Calculated properties

DFT-PBEsol predicts that Cd4SSeTe2 (space group Pm) (at 2 GPa) (remark: doubtful: the gap is so narrow that the bands may be crossed or inverted) has a calculated band-gap energy of 0.11 eV.
PET-OMAD-S (machine-learned potential) gives MoNbS2Se2 (space group No. 156) (remark: doubtful: it includes the strain energy of another functional's geometry) a formation energy from the elements of -0.91 eV per atom.
DFT-PBE predicts that CMn2Mo4 (space group No. 227) has a largest on-site spin moment of 1.410 Bohr magnetons.
DFT-r2SCAN gives CGe2Si2Sn (space group No. 8) ((001) plane strained biaxially by +2.4%) a volume of 19.5 Å3/atom.
DFT (LDA) gives IrPtSi2 (space group No. 31) a mean density of states in a window of roughly ±0.2 eV centred on EF of 0.137 states/eV per atom.
rev-vdW-DF2 predicts that 3R graphite (carbon) (initialized in form 1 of R-3m) has a D_calc of 2.292 g/cc, a mean nearest-neighbour (NN) spacing of 1.423 Å, a unit-cell edge length a of 2.465 Å, a unit-cell parameter c of 9.922 Å and a closest interatomic contact involving carbon of 1.423 Å. Experiment gives it a = 2.46, c = 10.06 Å (graphite, rhombohedral). Experiment gives C (hex, P63/mmc) a density of 2.26 g/cm³.
GW (G0W0 from PBE) predicts that Sn3S5Se (space group P3m1) (at 1.5 GPa) has a calculated band-gap energy of 1.43 eV.
DFT-PBEsol predicts that berlinite (aluminum orthophosphate) (space group No. 152) ((0001) plane strained biaxially by -0.8%) has an E_strained − E_unstrained of 0.603 meV/atom and an average of the two in-plane principal stresses (tension taken as positive) of -0.513 GPa.